DFT results

We ran HSE06@PBE on an ultrathin sheet of CdCl2 (space group R-3m) (5 layers thick) and found that its E_vac − E_VBM is 8.88 eV.